DFT results

We ran r2SCAN on HSE06 geometries on Hf on Ga's site in zinc-blende GaP (F-43m) (charge 0, spin 1/2, about D2 symmetry, nucleus: P with 4 Ga at 2.35 to 2.36 Å, 5.99 Å from the atom with the most spin, mean of 4 alike) (remark: the isotropic part lacks core polarization) and found that its isotropic ³¹P hyperfine coupling constant is 17.9 MHz and its ³¹P anisotropic hyperfine coupling constant b (A∥ = a + 2b) is 1.94 MHz.